DFT results

According to r²SCAN, MgAgCu2 [P4/mmm, No. 123] (lattice fixed to that of MgRhCu2) has an intrinsic resistivity at 300 K of 3.1 μΩ·cm. In the lab, unstrained BaF2 (Fm-3m) shows a band gap of 10.5 eV. According to GW (G0W0 from r²SCAN), cubic BaF2 [Fm-3m] (+1.6% biaxial strain in the (110) plane) has a calculated E_gap of 9.76 eV.